SmBi3O6 (space group R3, No. 146)
functional: HSE06 hybrid DFT
remark: 4f levels left out
calculated VBM–CBM gap: 3.34 eV